ordered In0.6Ga0.4P (Imm2)
functional: GGA-PBEsol
remark: doubtful
relative permittivity ε_r (electronic contribution, averaged over directions): 11.23
κ_l,avg (300 K): 34.48 W/m·K
directionally averaged lattice thermal conductivity at 300 K without isotope scattering: 35.19 W/m·K
zero-frequency electronic refractive index (directional average): 3.351

Au2KRbSe2 (Amm2)
functional: GGA-PBEsol
relative permittivity ε_r (electronic contribution, averaged over directions): 5.026
zero-frequency electronic refractive index (directional average): 2.242

Al4P2AsSb (I-42m)
functional: GGA-PBEsol
remark: doubtful
relative permittivity ε_r (electronic contribution, averaged over directions): 9.675
κ_l,avg (300 K): 29.34 W/m·K
lattice thermal conductivity κ_⊥ (normal to c) at 300 K: 31.83 W/m·K
lattice thermal conductivity parallel to c (300 K): 24.36 W/m·K
directionally averaged lattice thermal conductivity at 300 K without isotope scattering: 29.87 W/m·K
zero-frequency electronic refractive index (directional average): 3.110

Al2Cd2ZnSe6 (P1)
functional: r²SCAN
relative permittivity ε_r (electronic contribution, averaged over directions): 5.679
zero-frequency electronic refractive index (directional average): 2.383

ilmenite cadmium metastannate
functional: GGA-PBEsol
remark: doubtful
relative permittivity ε_r (electronic contribution, averaged over directions): 5.000
zero-frequency electronic refractive index (directional average): 2.236

ScNiAs (F-43m)
functional: GGA-PBEsol
remark: doubtful
relative permittivity ε_r (electronic contribution, averaged over directions): 17.42
zero-frequency electronic refractive index (directional average): 4.174

ZnSiN2 (zinc silicon nitride) (R3m)
functional: r²SCAN
remark: doubtful
relative permittivity ε_r (electronic contribution, averaged over directions): 5.265
κ_l,avg (300 K): 59.51 W/m·K
lattice thermal conductivity κ_⊥ (normal to c) at 300 K: 66.39 W/m·K
lattice thermal conductivity parallel to c (300 K): 45.75 W/m·K
directionally averaged lattice thermal conductivity at 300 K without isotope scattering: 68.32 W/m·K
zero-frequency electronic refractive index (directional average): 2.295
measured: ZnSiN2 (Pna21): refractive index 2.205 (film, at 676.4 nm, along c, TE max guided mode, assumed to be n_z)

ordered MgTe0.5S0.5 (Pm)
functional: r²SCAN
relative permittivity ε_r (electronic contribution, averaged over directions): 4.506
zero-frequency electronic refractive index (directional average): 2.123